First-principles data

orthorhombic TaTiIr$_{10}$ (Pmma, No. 51), periodic 2/2 multilayer by DFT-r2SCAN → formation enthalpy -0.48 eV/atom